Task: estimate the SCAN+rVV10 result for Cs2AuCl (space group R3m) (remark: doubtful).
Answer: hole mass (harmonic mean over directions) 5.298 m_e

Q: What does r²SCAN give for trigonal Mg2Pb2SSe3 (space group P3m1)?
A: The hole mass (harmonic mean over directions) is 1.070 m_e.

Q: What does GGA-PBEsol give for trigonal CaZrP2O8 (space group P-3m1) (remark: doubtful)?
A: The hole mass (harmonic mean over directions) is 2.684 m_e.

Q: What does r²SCAN+rVV10 give for CdBeZn2O4 (space group I-42m)?
A: The hole mass (harmonic mean over directions) is 0.706 m_e.

Q: What does SCAN give for CsKCa2As2 (space group P4mm)?
A: The hole mass (harmonic mean over directions) is 0.867 m_e.

Task: estimate the rVV10 result for monoclinic PtSiS3 (space group C2/m).
Answer: hole mass (harmonic mean over directions) 0.978 m_e, shear modulus (Hill average) 12.80 GPa, Young's modulus (Hill average) 33.95 GPa and Poisson's ratio (Hill average) 0.326

Q: What does DFT-LDA give for orthorhombic MgCdZn2S4 (space group Amm2)?
A: The hole mass (harmonic mean over directions) is 0.409 m_e.

Q: What does rSCAN give for cubic TlRbSe (space group F-43m)?
A: The hole mass (harmonic mean over directions) is 1.027 m_e.

Task: estimate the DFT-LDA result for Cs3Ag2Cl2Br3 (space group I4/mmm).
Answer: hole mass (harmonic mean over directions) 1.251 m_e

Q: What does r²SCAN give for rhombohedral KNaSe6At2 (space group R3)?
A: The hole mass (harmonic mean over directions) is 0.780 m_e.

Q: What does GGA-PBEsol give for rhombohedral ordered AlP0.2Sb0.8 (space group R3m) (remark: doubtful: the gap is so narrow that the bands may be inverted)?
A: The hole mass (harmonic mean over directions) is 0.192 m_e.

Task: estimate the N12 result for tetragonal Cs4OCl2 (space group I4/mmm) (remark: doubtful).
Answer: hole mass (harmonic mean over directions) 1.052 m_e

Task: estimate the EV93 result for rhombohedral SrGa2B2O7 (space group R32) (remark: doubtful).
Answer: hole mass (harmonic mean over directions) 8.292 m_e

Q: What does r²SCAN give for rhombohedral CsK2InCl6 (space group R3) (remark: doubtful)?
A: The hole mass (harmonic mean over directions) is 5.348 m_e.

Q: What does r²SCAN give for trigonal Pb3Zr2SnO9 (space group P3m1)?
A: The hole mass (harmonic mean over directions) is 0.961 m_e.

Q: What does PBEsol+D3 give for InAlBP3 (space group Cm)?
A: The hole mass (harmonic mean over directions) is 0.280 m_e, the shear modulus (Hill average) is 54.43 GPa, the Young's modulus (Hill average) is 137.4 GPa, the Poisson's ratio (Hill average) is 0.262 and the Vickers hardness (empirical estimate) is 8.220 GPa.

Q: What does r²SCAN+rVV10 give for SrCa5O6 (space group C2/m)?
A: The hole mass (harmonic mean over directions) is 0.877 m_e.

Q: What does r²SCAN+D3(BJ)-ATM give for hexagonal CsLuO2 (space group P63/mmc)?
A: The hole mass (harmonic mean over directions) is 1.229 m_e.

Q: What does GGA-PBEsol give for cubic Na2SrOsO6 (space group Fm-3m) (remark: doubtful)?
A: The hole mass (harmonic mean over directions) is 2.817 m_e.

Task: estimate the r²SCAN+D3(BJ) result for triclinic TlClBr2 (space group P1) (remark: doubtful).
Answer: hole mass (harmonic mean over directions) 1.869 m_e

Q: What does r²SCAN+D3(BJ) give for Sr2OBr2 (space group Ibam) (remark: doubtful)?
A: The hole mass (harmonic mean over directions) is 2.492 m_e.

Task: estimate the HISS result for monoclinic Mg3ZnO2S2 (space group C2) (remark: doubtful).
Answer: hole mass (harmonic mean over directions) 3.305 m_e

Q: What does MS0 give for rhombohedral ordered AlP0.6Sb0.4 (space group R3m)?
A: The hole mass (harmonic mean over directions) is 0.281 m_e.

Task: estimate the r²SCAN result for rhombohedral MgCd6Se6Te (space group R3m).
Answer: hole mass (harmonic mean over directions) 0.456 m_e

Q: What does GGA-PBEsol give for tetragonal Na2TeCl2Br4 (space group I4/m)?
A: The hole mass (harmonic mean over directions) is 1.413 m_e.

Task: estimate the GGA-PBEsol result for SnV2O6 (space group C2/c).
Answer: hole mass (harmonic mean over directions) 0.372 m_e, shear modulus (Hill average) 36.26 GPa, Young's modulus (Hill average) 97.47 GPa, Poisson's ratio (Hill average) 0.344 and longitudinal speed of sound in a polycrystal 5.404 km/s

Q: What does GGA-PBEsol give for triclinic Zn2Cd2SSe2Te (space group P1)?
A: The hole mass (harmonic mean over directions) is 0.193 m_e, the shear modulus (Hill average) is 20.94 GPa, the Young's modulus (Hill average) is 55.93 GPa, the highest zone-centre vibration of the computed cell is 289.8 cm⁻¹, the energy of mixing from Zn4SSe2Te and Cd4SSe2Te in the I-4 structure is 3.214 meV/atom and the Poisson's ratio (Hill average) is 0.336.

Task: estimate the r²SCAN result for cubic LiTaRuPb (space group F-43m).
Answer: hole mass (harmonic mean over directions) 0.595 m_e

Task: estimate the r²SCAN result for LiBrF2 (space group P63/mmc).
Answer: hole mass (harmonic mean over directions) 0.970 m_e

Task: estimate the r²SCAN+D3(BJ)-ATM result for orthorhombic Cs2CaTeS (space group Ima2).
Answer: hole mass (harmonic mean over directions) 1.144 m_e and highest zone-centre vibration of the computed cell 295.7 cm⁻¹

Q: What does AM05 give for trigonal Mg4HgZnO6 (space group P-3m1)?
A: The hole mass (harmonic mean over directions) is 1.159 m_e.

Task: estimate the GGA-PBEsol result for monoclinic ScSn3C3N (space group Pm).
Answer: hole mass (harmonic mean over directions) 0.331 m_e, shear modulus (Hill average) 67.00 GPa, Young's modulus (Hill average) 172.4 GPa, Poisson's ratio (Hill average) 0.287 and longitudinal speed of sound in a polycrystal 6.112 km/s